TaGdB₄ in P6/mmm | r2SCAN meta-GGA | bulk modulus: 228 GPa
PtRb₂O₂ in Immm, NM calculation | r2SCAN meta-GGA | bulk modulus: 63 GPa